Calculated properties

## PbTiO₃ (lead titanate) in Amm2, orthorhombic, ε_biax = +1.5% in the (001) plane
DFT-PBE results
strain energy E_s: 4.773 meV atom⁻¹
mean in-plane stress σ_∥ (positive = tensile): 4.090 GPa

## MgCdMnO3 in P3m1
MACE-MPA-0 (machine-learned potential) results
elastic tensor component C44: 19.41 GPa

## K₂Si₂O₅ (potassium disilicate) in I4₁/a, tetragonal, (110) biaxial strain, ε_∥ = +2%, ε_⊥ = 0
DFT-PBEsol results
mean in-plane stress σ_∥ (positive = tensile): 2.547 GPa

## Ru2 Si10 W3 in C2/m, monoclinic
PET-OMat-S (machine-learned potential) results
remark: without LO-TO splitting
ω_max(Γ): 425 cm⁻¹

## CaSrHf2O6 in P4/mmm, at 12 GPa
DFT-PBE results
volume: 13.0 Å^3/atom

## Co1 Fe1 in Cmm2, orthorhombic, (010) biaxial strain, ε_∥ = +4.5%, ε_⊥ = 0
MACE-MPA-0 (machine-learned potential) results
strain energy E_s: 62.59 meV atom⁻¹
mean in-plane stress σ_∥ (positive = tensile): 17.14 GPa

## Ag1 Co2 Cu1 Nb2 in Pmma, orthorhombic
PET-OMat-S (machine-learned potential) results
volume: 14.4 Å^3/atom

## O6 Pb2 Sc1 Ta1 in Amm2, orthorhombic, ε_biax = +4.5% in the (100) plane
DFT-r2SCAN results
computed VBM–CBM gap: 3.19 eV

## dhcp cobalt
DFT-PBE results
total magnetic moment per atom: 1.58 μB/atom
measured: Co (α): saturation moment per atom = 1.71 μB

## Fe1 Li1 Mn1 O4 in Imma, orthorhombic
DFT-PBEsol results
D(E) averaged from about 0.4 eV below to about 0.4 eV above E_F: 0.533 states/eV per atom
spin polarisation near the Fermi level: -44.25 %
maximum site-projected spin moment: 2.625 μB

## Cu3Au-type PtNi₃
DFT-r2SCAN results
remark: doubtful
D(E) averaged from about 0.2 eV below to about 0.2 eV above E_F: 1.249 states/eV per atom
average Fermi velocity: 2.683 10⁵ m/s

## C3 Ge2 Si3 in Cmm2, orthorhombic, ε_biax = +0.75% in the (001) plane
DFT-PBE results
strain energy E_s: 1.253 meV atom⁻¹
mean in-plane stress σ_∥ (positive = tensile): 2.018 GPa